DFT results

the reaction MoF6* → MoF5* + F* on Mo(110) precovered with 10.7 Si per nm², 1.12 nm² cell
functional: RPBE//rev-vdW-DF2
remark: the surface itself rearranges; only an estimate, as no saddle converged; the clean surface's value is doubtful; further bonds break past the saddle; the top lies below the separated reactants or products
change in apparent activation energy relative to the clean surface, both measured from the gas phase: -0.14 eV

the reaction HCOOH* → HCOO* + H* on Ru(0001) precovered with 1.3 PhEt per nm², 1.59 nm² cell, PhEt: ethylbenzene
functional: r2SCAN+rVV10//rev-vdW-DF2
remark: the same calculation in rev-vdW-DF2 missed its lab check on clean surfaces' barriers; the clean surface's cell may differ in width
change in apparent activation energy relative to the clean surface, both measured from the gas phase: 0.01 eV

the reaction Zn(C2H5)2* → Zn(C2H5)* + C2H5* on Ir(111) precovered with 11.6 F per nm², 1.03 nm² cell
functional: r2SCAN+rVV10//rev-vdW-DF2
remark: the same calculation in rev-vdW-DF2 missed its lab check on clean surfaces' barriers; a reactant or product has no intact minimum; further bonds break past the saddle; it binds differently on the clean surface
change in apparent activation energy relative to the clean surface, both measured from the gas phase: -0.98 eV

the reaction Rh(CH2CHCH2)3* → Rh(CH2CHCH2)2* + CH2CHCH2* on Rh(111) precovered with 5.1 H per nm², 1.57 nm² cell
functional: r2SCAN+rVV10//rev-vdW-DF2
remark: the same calculation in rev-vdW-DF2 missed its lab check on clean surfaces' barriers; the clean surface was searched harder than the layer; only an estimate, as no saddle converged; the slab's lower magnetic state isn't used; the clean surface's value is doubtful
change in apparent activation energy relative to the clean surface, both measured from the gas phase: -0.01 eV

reaction OH* → H* + O* on Si-terminated tetragonal MoSi2(112) precovered with 7.3 O per nm², 1.24 nm² surface supercell
functional: r2SCAN+rVV10//rev-vdW-DF2
remark: the same calculation in rev-vdW-DF2 missed its lab check on clean surfaces' barriers; the layer has a lower arrangement that the search missed; the surface itself rearranges; counts from the reactant's rearranged layer; may include a further rebuilding of the surface
change in apparent activation energy relative to the clean surface, both measured from the gas phase: -1.47 eV

reaction Cu(hfac)2* → Cu(CF3C(O)CC(CF3)O)(hfac)* + H* on Al-terminated θ-CuAl2(001) precovered with 15.9 Al per nm², 1.83 nm² cell, hfac: hexafluoroacetylacetonate
functional: rev-vdW-DF2
remark: this method missed its lab check on clean surfaces' barriers; only an estimate, as no saddle converged; it binds differently on the clean surface
change in apparent activation energy relative to the clean surface, both measured from the gas phase: 1.67 eV